the aqueous oxidation of the Si-Ge bond of SiH3-GeH3 (a cluster model of SiGe) by H2SO5, 3 further explicit waters, etchant at 1 mol/L, its parts already together, one-step oxidation by B3LYP-D4/C-PCM (remark: this method missed its lab check; ωB97M-V's barriers for Ge and SiGe are far above those from measured etch rates) -> ΔG at 25 °C from the lower to the upper of the two points defining the ωB97M-V barrier 120.1 kJ mol⁻¹
amorphous In-Zn-O with In:Zn = 5:1, O atom (bonded to 3 In at 2.06 to 2.13 Å), defect-free quenched configuration #7 by LAK on r2SCAN geometries (remark: such values missed their lab check; a learned potential made the glass) -> nuclear quadrupole coupling constant C_Q of ¹⁷O 4.42 MHz
monoclinic zirconium(IV) oxide (P2_1/c), Cr_Zr center, charge +1, spin 1/2, about C1 symmetry, nucleus: O with 1 Cr at 1.78 Å and 2 Zr at 2.16 to 2.21 Å, 1.78 Å from the atom with the most spin by DD-PBE0 on HSE06 geometries -> a_iso(¹⁷O) 2.61 MHz, ¹⁷O anisotropic HFCC A_aniso (A∥ = A_iso + 2A_aniso) -11.8 MHz, nuclear quadrupole coupling constant of ¹⁷O -3.86 MHz, ∫(ρ↑ − ρ↓) dV over the atom's Voronoi cell 0.020 electrons
GaAs (F-43m), N on As's site at the Ga core of the Lomer edge dislocation, Burgers vector 1/2⟨110⟩, line along ⟨110⟩, glide plane (001), core structure: 5/7 ring, one defect per 16.0 Å of line by HSE06 on r2SCAN geometries (remark: not checked against measurements; the crystal between the cell's cores is strongly sheared) -> most stable charge state at the dislocation core with the Fermi level 47% of the way up the gap 0.00 e, thermodynamically stable defect charge state in bulk, E_F at 47% of the band gap above the VBM 0.00 e
one hafnium atom on free-standing monolayer 1H-TaS2 with oxygen in place of one sulfur of the upper face, adsorbed from below by rev-vdW-DF2 (remark: the same calculation in r2SCAN+rVV10 missed its lab check) -> z − z_mid, with z_mid the mid-plane of the sheet -2.41 Å
Si dangling bond (backed by two O and one Si) with Al in place of the Si near the interface of SiO2 on Si(001) (model 2), 0.9 Å deep in a-SiO2, measured from interface 1 by hybrid DFT (HSE06) (remark: one site in one model; the defect moves or rebonds away from this site; a hybrid's energy for a metal is a doubtful reference; not checked against measurements) -> passivation reaction energy (negative if exothermic) exchanging atoms with fcc Al and Si (Fermi level at mid-gap of Si) -1.40 eV
extra W atom in amorphous phosphosilicate with eight Si per P, E_F halfway between the valence and conduction band edges by DFT (r2SCAN) (remark: not checked against measurements; the glass is a bond-switching model; no lower charge was tried) -> lowest-energy charge state 0.00 e
the gas-phase dissociative ionization e⁻ + Si(CH2SiMe3)Cl3 → Si(CH2SiMe3)Cl2 + Cl⁺ + 2 e⁻ by CCSD(T)//ωB97X-D3(BJ) (remark: not checked against measurements) -> thermochemical onset at 0 K 17.68 eV
amorphous In-Ga-O with In:Ga = 1:5, Ga atom (bonded to 4 O; 2.88 Å from the defect) at interstitial H (charge -1; as H on metal; nearest metals Ga at 1.5 Å, Ga at 2.7 Å, Ga at 2.9 Å, In at 3.2 Å and Ga at 3.3 Å) by LAK on r2SCAN geometries (remark: such values missed their lab check; a learned potential made the glass; usually not the lowest form at this charge; includes a lasting rearrangement of the glass) -> nuclear quadrupole coupling constant C_Q of ⁷¹Ga -16.6 MHz
diamond (111) (H-terminated apart from the reacting site), reaction PH3(g) → PH2* + H* (dissociative adsorption) at two neighbouring top atoms (bare C and bare C), periodic surface cell, 0.88 nm² by ωB97M-V//r2SCAN+rVV10 (remark: r2SCAN+rVV10 missed its lab check on barriers; a spin crossing wasn't calculated; a structure isn't fully relaxed; its electronic state is in doubt) -> transition state energy with respect to the isolated reactants -0.17 eV
H-passivated Si(100)-2×1 surface made up of H–Si–Si–H dimers, band of the bend of CH bonded to two C (the 7th highest in wavenumber of 9 such; one mode per cell) at the reacting site after the step Si-H* + SiPh(OMe)3 → Si-SiPh(OMe)2* + MeOH, supercell cross-section 1.2 nm² by DFT-PBEsol (remark: not checked against measurements; the product may have lower forms; rough, from few k-points) -> I_IR per cell (in-plane, x + y) 0.6 km/mol
Sc2Al (amorphous), from a melt-quench simulation by DFT-PBEsol (remark: a learned potential made the glass) -> N(E_F) 1.2 states/(eV atom), excess energy relative to crystalline P63/mmc 0.162 eV atom⁻¹